Computed values

At the HSEsol level, trigonal ZrSn$_{2}$S$_{5}$Se in P3m1 shows a computed smallest direct gap of 1.979 eV.

At the vdW-DF2 level, AlInSbBi in Pmm2 (remark: without LO-TO splitting) shows a top optical phonon of 259 cm-1.

At the AM05 level, rhombohedral Ca$_{2}$BiIO$_{6}$ in R3 (remark: doubtful: it relaxed to a cell whose proportions differ from the given one's by over 8%) shows a mean electron mass of 0.82 m_e.

According to GGA-PBEsol, hexagonal NaZnP in P6$_{3}$/mmc has a bulk modulus of 45 GPa.